Computed values

When tris(acetylacetonato)ruthenium adsorbed on a full inhibitor layer of bis(dimethylamino)dimethylsilane (bound by SiMe2(NMe2)2 + H* → SiC4H12N* + C2H7N; 2.1 per nm²) on a-SiO₂ slab with 4.1 surface OH per nm² (1.45 nm² supercell, gas pressure 10 Pa) is calculated with transition-state theory on optB88-vdW//r2SCAN+rVV10 (remark: not checked against measurements; crowded by its periodic images; one patch of a glass that a learned potential made; the slab has a lower form; with estimated vibrations), the log10 of the fractional coverage of physisorbed or chemisorbed intact molecules in equilibrium with the gas at 250 °C, not counting reactions is -4.6. When CaAu (space group Cmcm) (r2SCAN structure, axes a < c < b) is calculated with DFT (PBEsol), the mean Fermi velocity v_F is 6.60 ×10⁵ m/s. When single Mo atom on freestanding 1T-TiS₂ monolayer with one S vacancy in the top S layer is calculated with RPBE on r2SCAN+rVV10 geometries (remark: not checked against measurements; assumes that the spin changes freely), the activation energy for penetration of the sheet from its lowest-energy site is 1.59 eV. When an O atom (bonded to 1 In, 2 Ga and 1 Zn at 1.90 to 2.32 Å) in am-InGaZnO₄ (defect-free, melt-quenched sample 4) is calculated with r2SCAN meta-GGA (remark: such values missed their lab check; a learned potential made the glass), the ¹⁷O C_Q is 2.99 MHz and the electric-field-gradient (EFG) asymmetry η is 0.79. When a Ga atom (bonded to 5 O; 3.05 Å from the defect) at interstitial H (charge +1; as a hydroxyl; nearest metals Ga at 2.4 Å, Ga at 2.7 Å, In at 2.7 Å, Zn at 2.8 Å and Ga at 2.9 Å) in amorphous In-Ga-Zn oxide (In:Ga:Zn = 2:3:1) is calculated with r2SCAN meta-GGA (remark: not checked against measurements; a learned potential made the glass; without the cell's charged background, about 0.2 eV higher per unit of positive charge; with the core hole its sign may differ), the ΔE_B(Ga 1s, initial state) with respect to the pristine-film Ga average is 0.04 eV and the Ga 1s binding energy shift without final-state effects, relative to the same atom in the absence of the defect is 0.10 eV. When an adlayer of CH3C on Si-terminated tetragonal MoSi2(112) (1.24 nm² cell) is calculated with RPBE//rev-vdW-DF2 (remark: not checked against measurements; the surface itself rearranges), the mean energy of formation per adsorbate from CH₄(g) and H₂(g) at 4.8 per nm² is 2.24 eV, the mean energy of formation per adsorbate from CH₄(g) and H₂(g) at 5.6 per nm² is 2.36 eV, the mean energy of formation per adsorbate from CH₄(g) and H₂(g) at 6.5 per nm² is 2.46 eV, the mean energy of formation per adsorbate from CH₄(g) and H₂(g) at 7.3 per nm² is 2.58 eV and the mean energy of formation per adsorbate from CH₄(g) and H₂(g) at 8.9 per nm² is 2.92 eV. When the gas-phase dissociative electron attachment e⁻ + Co(MeCp)(CO)2 → Co(CO)2⁻ + MeCp is calculated with B2GP-PLYP-D3(BJ)//ωB97X-D3(BJ) (remark: not checked against measurements; the double hybrid and the other functionals disagree; a ground state's spin is unsure), the thermodynamic threshold (T = 0 K) is 4.32 eV. When a C atom (bonded to 2 H and C, and to 3 W of the surface) of intact adsorbed (2,4-dimethylpentadienyl)(ethylcyclopentadienyl)ruthenium on pristine tungsten (110) substrate (adsorbate coverage of 0.88 per nm²) is calculated with r2SCAN ΔSCF on r2SCAN+rVV10 geometries (remark: its lab check passed, but had no case like this; partly dissociated, with a bond stretched by over 18%), the binding energy of the C 1s photoemission line (zero at the Fermi level, calibrated using one measured line) is 284.76 eV. We ran harmonic transition-state theory on r2SCAN+rVV10//rev-vdW-DF2 on transfer of CH₃CH from adsorbed Ru(CH₃CH) to the Ru(0001) surface, leaving a Ru adatom (remark: the same calculation in rev-vdW-DF2 missed its lab check on barriers) and found that its log10(k_1/s⁻¹), forward step, T = 200 °C is 9.2, its log10(k_1/s⁻¹), forward step, T = 300 °C is 9.9, its log10(k_1/s⁻¹), forward step, T = 400 °C is 10.3 and its log10(k_rev/s⁻¹) at 300 °C, per site at unit coverages is 8.0. We ran r2SCAN+rVV10 on the reaction Si-O + HF → Si-F + H-O of one molecule with one Si-O bond in Si₂₈B₆P₄O₇₅ model of BPSG with three B and two P for every 14 Si (transition state for one 1.63 Å Si–O bond chosen for a low TS energy, attacked Si bonded to 4 O, leaving O bonded to 2 Si with a bond angle of 126°) (remark: the glass is a bond-switching model; the highest of 2 saddles) and found that its partial charge of the attacked silicon from Bader analysis is 3.27 e, its leaving O Bader charge is -1.56 e, its AIM charge on the fluorine atom from the reactant molecule is -0.80 e and its AIM charge on the hydrogen atom being transferred is 0.70 e. We ran HSE06 ΔSCF on r2SCAN geometries on an O atom (neighbours Ga at 1.84 Å (which has 4 O), Zn at 2.00 Å (4 O), Zn at 2.03 Å (4 O), Zn at 2.04 Å (5 O)) in amorphous oxide with a metal composition of In:Ga:Zn = 1:3:6 (defect-free, melt-quenched sample 1) (remark: not checked against measurements; a learned potential made the glass) and found that its O 1s core-level shift (CLS) from the mean O binding energy in the pristine film is 0.08 eV. We ran ωB97M-V//ωB97X-D3(BJ) on the gas-phase dissociation SnH(NMe2)2⁺ → Sn(NMe2)2 + H⁺ (remark: not checked against measurements) and found that its 0 K dissociation energy is 8.30 eV. We ran optB88-vdW on rev-vdW-DF2 geometries on an ordered monolayer of the amine C4H11N (R-NH2 → RNH2*, R = butyl) on bare monoclinic HfO2(001) (2.53 molecules per nm², 2 per cell) (remark: not checked against measurements; includes a rearrangement of the surface) and found that its average reaction energy per adsorbate (uncoated surface and gas as reference, negative = favourable) is -2.22 eV. We ran transition-state theory on rev-vdW-DF2//r2SCAN+rVV10 on the reaction MoO2Cl2 → MoO2Cl* + Cl* at a full inhibitor layer of acetic acid (bound by AcOH → C2H3O2* + ½ H2; 6.8 per nm²) on clean (0001) surface of cobalt (1.47 nm² supercell, gas pressure 10 Pa) (remark: not checked against measurements; from a constrained structure, not a true saddle; the adsorbed precursor is ionized, so this holds only at about one per cell; the top may be a constrained point on the way into the layer; with estimated vibrations) and found that its log10 k_fwd (k_fwd in s⁻¹, adsorbed reactant) at 400 °C is 3.1. When the aqueous equilibrium [Ti(OH)4(H2O)2] + CH3O3S⁻ + H⁺ ⇌ [Ti(CH3O3S)(OH)3(H2O)2] + H2O (ligand, in any protonation state: methanesulfonate) is calculated with r2SCAN-D4/SMD//B3LYP-D4 with no outer waters and a literature proton hydration energy (remark: not checked against measurements, and ωB97M-V/SMD's mean absolute error on binding constants is 8.1 log units), the base-10 logarithm of the equilibrium constant at 25 °C is 6.2. When the reaction [C6H6N]* + Mo(NtBu)2(NMe2)2 → NMe2* + [C6H6N]Mo(NtBu)2(NMe2) (Mo(NtBu)2(NMe2)2 = bis(tert-butylimido)bis(dimethylamido)molybdenum) at a full inhibitor layer of aniline (bound by aniline → C6H6N* + ½ H2; 4.5 per nm²) on bare (100) face of TiN (1.78 nm² surface unit cell) is calculated with optB88-vdW//r2SCAN+rVV10 (remark: not checked against measurements; from a constrained structure, not a true saddle), the ΔE‡ relative to the separated reactants is 5.15 eV. When a v_Si center in zircon-type hafnium silicate (total magnetic moment 4 μB for q = +2 and 3 μB for q = +1, metastable configuration at q = +1) is calculated with r2SCAN meta-GGA (remark: the same atoms are lower as another defect; one vibration describes it poorly; such values missed their lab check), the ħω_eff, charge state q = +2, along the +2/+1 configuration coordinate is 21 meV, the S (q = +1, from the q = +2 geometry) is 28, the ħω_eff, charge state q = +1, along the +2/+1 configuration coordinate is 32 meV and the spectral width of the emission at T = 0 K (e⁻ capture, initial q = +2) is 0.42 eV. When the ring-opening step cyclo[CCHCHCHCH]* -> CHCHCHCCH* on the Cu(111) surface is calculated with harmonic transition-state theory on optB88-vdW//rev-vdW-DF2 (remark: the same calculation in rev-vdW-DF2 missed its lab check on barriers), the log10(k_1/s⁻¹), forward step, T = 200 °C is -5.7, the log10(k_1/s⁻¹), forward step, T = 300 °C is -2.4, the log10(k_1/s⁻¹), forward step, T = 400 °C is -0.1 and the log₁₀ of the backward rate constant k_b (s⁻¹) at 300 °C is 3.8. We ran PBE0-D3(BJ)//ωB97X-D3(BJ) on gaseous Sb(NH2)3 (name: triamidoantimony) (remark: not checked against measurements) and found that its ionization energy without geometry relaxation is 8.56 eV and its adiabatic ionization energy is 7.97 eV. We ran DD-PBE0 on an O vacancy holding two H in amorphous In-Ga-Zn oxide (In:Ga:Zn = 2:1:2) (remark: a learned potential made the glass; not checked against measurements) and found that its σ(E_a,min) over sites for a single metal-to-metal H hop, q = 0 is 0.15 eV. When oxygen vacancy in TiN(001)/a-Al₂O₃/TiN(001) stack (+5.2 O/nm²) (site in the amorphous Al₂O₃ film with 3 Al bonds, 3.8 Å from the electrode's outermost plane at interface 2, 8.6×10¹³ cm⁻²) is calculated with HSE06 hybrid DFT (remark: one site in one model; includes a wider rearrangement of the stack; another form of the defect shifts it differently; only its sign was checked against measurements), the electron barrier shift (positive for an increase in effective work function) is -0.85 eV. When a Siᵢ center in osmium monosilicide (OsSi) (space group Pm-3m) is calculated with RPBE + dilute-defect thermodynamics (remark: not checked against measurements; a host atom left its site as it relaxed; may not be converged with the cell's size), the effective energy of formation of the defect at low temperature, stoichiometric crystal is 6.35 eV. We ran r2SCAN+rVV10 on the Ag_3 cluster on the clean wurtzite ZnO(10-10) surface (unreacted with the surface) (remark: this method missed its lab check) and found that its energy of the heaped or upright form less the flat-lying form is 0.42 eV. When an O vacancy near the interface of amorphous SiO2 on amorphous InGaZnO4 (model 2) (1.8 Å into the amorphous SiO2 from interface 2, total charge +1, reaction: H in the O vacancy → the vacancy + H on a nearby anion) is calculated with r2SCAN + harmonic transition-state theory (remark: one path at one site in one model; only H's modes are counted; no tunnelling; not checked against measurements), the KIE (k_H/k_D) of the forward reaction at 125 °C is 2.5, the KIE (k_H/k_D) of the forward reaction at 400 °C is 1.9, the reverse H/D kinetic isotope effect at 125 °C is 4.9 and the reverse H/D kinetic isotope effect at 400 °C is 2.7. When Pd₅TlP (palladium thallium phosphide) (space group P4/mmm) (r2SCAN-optimized geometry) is calculated with r2SCAN + Boltzmann transport with a constant mean free path (remark: not checked against measurements), the transverse Lorentz-force magnetoresistance Δρ/ρ (mean over three axes, B × MFP = 100 T nm) is 1.1 %, the transverse Lorentz-force magnetoresistance Δρ/ρ (mean over three axes, B × MFP = 1000 T nm) is 39 %, the longitudinal orbital MR (three-axis average, field × mean free path = 100 T nm) is 0.26 % and the longitudinal orbital MR (three-axis average, field × mean free path = 1000 T nm) is 9.6 %. We ran r2SCAN with a full core hole on an O atom (neighbours Zn at 1.91 Å (which has 4 O), Zn at 1.93 Å (4 O), Zn at 2.02 Å (3 O), Zn at 2.14 Å (3 O); 2.83 Å from the defect) at an O vacancy (charge 0; the missing O was bonded to 4 Zn; nearest metals Zn at 1.7 Å, Zn at 1.9 Å, Zn at 1.9 Å, Zn at 3.0 Å and In at 3.4 Å) in amorphous In-Ga-Zn oxide (In:Ga:Zn = 1:1:4) (remark: such values missed their lab check; a learned potential made the glass) and found that its O K-edge absorption onset shift relative to the same atom without the defect is -0.70 eV and its O K-edge absorption centroid shift relative to the same atom without the defect is -0.11 eV. We ran ωB97M(2)//PBE0-D3(BJ) on the gas-phase reaction InH2(NHtBu) → InH + tBuNH2 (remark: not checked against measurements) and found that its enthalpy of activation at 298 K (one step) is 202.8 kJ mol⁻¹. We ran PBE0-D3(BJ) on the gas-phase reaction Os(PF3)4 → Os(PF3)3 + PF3 and found that its reactant Os-P distance to the leaving group is 2.237 Å, its total WMBO to the leaving ligand is 0.78, its relaxed bond stiffness (inverse compliance) of the bond being cleaved is 236 N/m, its Bader charge of the leaving ligand in the reactant is 0.02 e and its unrelaxed electronic dissociation energy is 265 kJ mol⁻¹. We ran HSE06 hybrid DFT on B2 LuZn (space group Pm-3m) (r2SCAN-optimized geometry) and found that its specific Sharvin conductance, (001) plane is 0.621 ×10¹⁵ S/m², its specific Sharvin conductance, (110) plane is 0.700 ×10¹⁵ S/m² and its specific Sharvin conductance, (111) plane is 0.713 ×10¹⁵ S/m². When an O atom (neighbours Zn at 2.07 Å (which has 4 O), In at 2.08 Å (5 O), In at 2.11 Å (6 O), Zn at 2.21 Å (5 O); 2.52 Å from the defect) at interstitial H (charge 0; as H on metal; nearest metals Zn at 1.7 Å, Zn at 1.8 Å, Zn at 2.9 Å, In at 3.1 Å and Zn at 3.2 Å) in amorphous oxide of In and Zn in the atomic ratio 1:2 is calculated with HSE06 on r2SCAN geometries (remark: a learned potential made the glass; this form is never the stable one in HSE06), the ¹⁷O isotropic hfcc is -35.3 MHz, the smallest-magnitude ¹⁷O A-tensor principal component is -18.0 MHz, the ¹⁷O hyperfine principal value (intermediate in magnitude) is -18.2 MHz and the ¹⁷O hyperfine coupling A_zz (largest-magnitude principal value) is -69.7 MHz. We ran RPBE//rev-vdW-DF2 on the reaction Ti(N(CH3)2)3(Cp)* + H* → Ti(N(CH3)2)3* + CpH* on Si-terminated C54-TiSi2(111) (remark: this method puts whole depositions too far uphill) and found that its reaction energy at infinite separation of the adsorbed species is 0.12 eV. We ran r2SCAN + Kubo-Greenwood on PBEsol geometries on structurally amorphous CoSi₂ (simulated melt quench, clamped nuclei) (remark: this method missed its lab check on glasses; the true value may be far higher, owing to localization; such Si-rich glasses come out far too low; not fully relaxed; a learned potential made the glass) and found that its residual resistivity is 325 μΩ·cm.